Calculated properties

Pt3 S1 Se4 Te1 (Cm, #8) by r²SCAN+D3(BJ) => average distance between Te and its 3 nearest neighbours 2.631 Å, average distance between S and its 3 nearest neighbours 2.436 Å
Bi2 Se2 Te1 (C2/m, #12) by r²SCAN+D3(BJ) => average distance between Te and its 3 nearest neighbours 3.034 Å, average distance between Se and its 3 nearest neighbours 2.961 Å